Calculated properties

Calculations on rhombohedral Mg9Ca2Ba (R-3m) with r2SCAN meta-GGA yield a K_0 of 31 GPa.